ScHfTi4 (P-6) by r2SCAN (remark: doubtful: the cell and its end members may not have kept one structure) => ΔH$_{mix}$ relative to ScTi$_5$ (P-62m) and ScHf$_5$ (P-62m) 21.51 meV/atom